a regular Si-Si bond near the interface of SiO2 on Si(001) (model 3), 1.6 Å into the Si from interface 1, total charge 0, reaction: Si-Si + HCl → Si-Cl + H-Si by DFT-r2SCAN (remark: one path at one site in one model; not checked against measurements) → E$_{FS}$ − E$_{IS}$ 0.48 eV